With r2SCAN ΔSCF, we obtain for an O atom (neighbours In at 2.08 Å (which has 4 O), In at 2.18 Å (5 O), In at 2.28 Å (6 O), In at 2.33 Å (5 O); 2.65 Å from the defect) at an O vacancy (charge +2; the missing O was bonded to 3 In and 1 Ga; nearest metals In at 1.7 Å, Ga at 2.5 Å, In at 2.5 Å, In at 2.6 Å and Zn at 3.0 Å) in underdense amorphous InGaZnO₄ of density 5.53 g/cm³ (remark: not checked against measurements; a learned potential made the glass; includes a lasting rearrangement of the glass; without the cell's charged background, about 0.2 eV higher per unit of positive charge) an O 1s binding energy relative to the average for oxygen in the defect-free film of -0.10 eV.
Calculations on an O atom (in O3; bonded to O, and to C of the surface; accepting an H bond from O) of reacted O3 (turned into CH3O3 (with CH3 from the slab, on Si)) on α-cristobalite SiO₂ (101) with a trimethylsiloxy grafting density of 2.4 nm⁻² and a surface OH density of 2.4 nm⁻² (0.61 nm⁻² coverage) with r2SCAN ΔSCF on r2SCAN+rVV10 geometries (remark: not checked against measurements; one of several forms of this termination; other products may be lower; less sure, as electrons probably drifted into a level that the hole pulls down) yield a core-level O 1s binding-energy shift (relative to O bonded to 2 O in gaseous O3) of -8.28 eV and a final-state (screening) part of the O 1s shift (relative to O bonded to 2 O in gaseous O3) of -2.09 eV.